Simulation summary

Compound	Space group	Method	Computed E$_{gap}$ [eV]
monoclinic Cr(NH$_{3}$)$_{4}$O(OH)·2H$_{2}$O	Cm	DFT-HSE06	3.2
tetragonal Al$_{2}$Cu$_{2}$NbSc	I$\bar{4}$2d	DFT-HSE06	0.0